compound & system & method & remark & log10 of the desorption rate constant in s⁻¹ (200 °C) & log10 of the desorption rate constant in s⁻¹ (300 °C) & log10 of the desorption rate constant in s⁻¹ (400 °C) \\
\hline
cyclo[CH(CH(CH3)2)CH2CH2CH(CH3)CH2CH2] adsorbed on Ru(0001) & - & detailed balance with unit sticking on r2SCAN+rVV10//rev-vdW-DF2 & the same calculation in rev-vdW-DF2 missed its lab check on binding energies & 1.7 & 4.4 & 6.2 \\
adsorbed SiF4 on silicon-terminated MoSi2(10-11) (hexagonal polymorph) & - & detailed balance with unit sticking on optB88-vdW//rev-vdW-DF2 & the same calculation in rev-vdW-DF2 missed its lab check on binding energies & 12.2 & 12.5 & 12.7 \\
Al(C2H5)2F surface species on an Al3Ta(110) slab with aluminum termination & - & detailed balance with unit sticking on optB88-vdW//rev-vdW-DF2 & the same calculation in rev-vdW-DF2 missed its lab check on binding energies & 0.7 & 3.8 & 6.0 \\
HCl/RhSi(011) (MnP-type, Si-terminated, axes b < a < c) & - & detailed balance with unit sticking on optB88-vdW//rev-vdW-DF2 & the same calculation in rev-vdW-DF2 missed its lab check on binding energies & 10.4 & 11.0 & 11.4 \\
C2H2/Rh(111) & - & detailed balance with unit sticking on optB88-vdW//rev-vdW-DF2 & the same calculation in rev-vdW-DF2 missed its lab check on binding energies & -11.5 & -6.6 & -3.1 \\
Ni(Me-amd)2 adsorbed on Ni/Si-terminated NiSi(111) & Me-amd: N,N'-dimethylacetamidinate & detailed balance with unit sticking on rev-vdW-DF2 & this method missed its lab check on binding energies & -28.4 & -19.6 & -13.4 \\
CH2CCH2 adsorbate on the mixed molybdenum/nitrogen termination of beta-Mo2N(001) & - & detailed balance with unit sticking on rev-vdW-DF2 & this method missed its lab check on binding energies & -13.6 & -8.1 & -4.2 \\
AlH2I adsorbed on Cu(111) & - & detailed balance with unit sticking on RPBE//rev-vdW-DF2 & the same calculation in rev-vdW-DF2 missed its lab check on binding energies & 6.4 & 8.1 & 9.3 \\
cyclo[C(CH2CH3)CH2CH2CH2CH]* on Ru/Si-terminated CsCl-type RuSi(110) & - & detailed balance with unit sticking on optB88-vdW//rev-vdW-DF2 & the same calculation in rev-vdW-DF2 missed its lab check on binding energies & 8.9 & 10.4 & 11.5 \\
Mo(N(CH3)2)4 adsorbed on Mo(321) & - & detailed balance with unit sticking on optB88-vdW//rev-vdW-DF2 & the same calculation in rev-vdW-DF2 missed its lab check on binding energies; some starts fell apart, so it may be short-lived & -23.2 & -15.3 & -9.8 \\
adsorbed Al(N(CH3)2)(CH3)2 on the mixed Al–Sc-terminated (111) facet of Al3Sc & - & detailed balance with unit sticking on optB88-vdW//rev-vdW-DF2 & the same calculation in rev-vdW-DF2 missed its lab check on binding energies & 1.9 & 4.9 & 7.0 \\
SiCl3CH3(ads) on TiSi(210) (Si-term., b < c < a) & - & detailed balance with unit sticking on optB88-vdW//rev-vdW-DF2 & the same calculation in rev-vdW-DF2 missed its lab check on binding energies & 9.2 & 10.4 & 11.1 \\
SiI3CH2CHCH2 on the silicon-terminated IrSi(011) surface, Miller index referred to axes b < a < c & - & detailed balance with unit sticking on r2SCAN+rVV10//rev-vdW-DF2 & the same calculation in rev-vdW-DF2 missed its lab check on binding energies & -0.1 & 3.4 & 5.8 \\
PF3/Pt(111) & - & detailed balance with unit sticking on optB88-vdW//rev-vdW-DF2 & the same calculation in rev-vdW-DF2 missed its lab check on binding energies & -0.6 & 2.4 & 4.4 \\
HCN/W(110) & - & detailed balance with unit sticking on rev-vdW-DF2 & this method missed its lab check on binding energies & -20.9 & -14.3 & -9.6 \\
Si2Cl6 adsorbed on Co/Si-terminated CoSi(100) & - & detailed balance with unit sticking on optB88-vdW//rev-vdW-DF2 & the same calculation in rev-vdW-DF2 missed its lab check on binding energies; some starts fell apart, so it may be short-lived & -0.4 & 2.7 & 4.8 \\
CO2 adsorbed on δ-Ni2Si(100) (b < a < c setting) with Ni termination & - & detailed balance with unit sticking on optB88-vdW//rev-vdW-DF2 & the same calculation in rev-vdW-DF2 missed its lab check on binding energies & 12.1 & 12.7 & 13.1 \\
cyclo[CH2CH2CH2CH2CH2CH2](ads) on TiN(100), N/Ti-terminated & - & detailed balance with unit sticking on rev-vdW-DF2 & this method missed its lab check on binding energies & 10.6 & 11.3 & 11.8 \\
adsorbed CH3NCH2 on Si/Ti-terminated Ti5Si3(0001) & - & detailed balance with unit sticking on r2SCAN+rVV10//rev-vdW-DF2 & the same calculation in rev-vdW-DF2 missed its lab check on binding energies; run without spin, with rev-vdW-DF2's change with spin added; the program warned about an electronic state & -14.1 & -8.5 & -4.6 \\
SiHI3 surface species on a NbSi2(10-12) slab with silicon termination & - & detailed balance with unit sticking on optB88-vdW//rev-vdW-DF2 & the same calculation in rev-vdW-DF2 missed its lab check on binding energies; an adsorbate has partly split; some starts fell apart, so it may be short-lived & 0.9 & 3.6 & 5.6 \\
N2 surface species on an Al3Ti(110) slab with aluminum termination & - & detailed balance with unit sticking on r2SCAN+rVV10//rev-vdW-DF2 & the same calculation in rev-vdW-DF2 missed its lab check on binding energies & 9.8 & 11.0 & 11.8 \\
CO/Ni(111) & - & detailed balance with unit sticking on RPBE//rev-vdW-DF2 & the same calculation in rev-vdW-DF2 missed its lab check on binding energies & 1.0 & 3.6 & 5.4 \\
cyclo[CH2CH2CH2CHCH]* on Ir(211) & - & detailed balance with unit sticking on RPBE//rev-vdW-DF2 & the same calculation in rev-vdW-DF2 missed its lab check on binding energies & 7.0 & 8.8 & 10.1 \\
adsorbed Al(C2H5)3 on Al/Ir-terminated IrAl(110) & - & detailed balance with unit sticking on rev-vdW-DF2 & this method missed its lab check on binding energies; a bond is so stretched that an adsorbate may be little more than its pieces; some starts fell apart, so it may be short-lived & -2.4 & 1.3 & 3.8 \\
Al(EtCp) adsorbed on Al/Co-terminated CoAl(110) & - & detailed balance with unit sticking on RPBE//rev-vdW-DF2 & the same calculation in rev-vdW-DF2 missed its lab check on binding energies & -5.3 & -1.3 & 1.5 \\
CH3CHNCH3 adsorbed on Al/Rh-terminated RhAl(110) & - & detailed balance with unit sticking on optB88-vdW//rev-vdW-DF2 & the same calculation in rev-vdW-DF2 missed its lab check on binding energies & 6.8 & 8.8 & 10.1 \\
CH3NH2/C49-TiSi2(021) (Si-terminated, a < c < b) & - & detailed balance with unit sticking on r2SCAN+rVV10//rev-vdW-DF2 & the same calculation in rev-vdW-DF2 missed its lab check on binding energies & 5.4 & 7.3 & 8.5 \\
adsorbed CH3CH(CH3)NCH2 on Al/Ni-terminated NiAl(110) & - & detailed balance with unit sticking on optB88-vdW//rev-vdW-DF2 & the same calculation in rev-vdW-DF2 missed its lab check on binding energies & 5.1 & 7.3 & 8.9 \\
Al(CH3CH(CH2)CH3)Cl2 fragment on the aluminum-terminated RuAl(100) surface & - & detailed balance with unit sticking on rev-vdW-DF2 & this method missed its lab check on binding energies & -6.0 & -1.8 & 1.2 \\
WOCl adsorbed on Si-terminated tetragonal WSi2(112) & - & detailed balance with unit sticking on rev-vdW-DF2 & this method missed its lab check on binding energies & -45.5 & -34.3 & -26.5 \\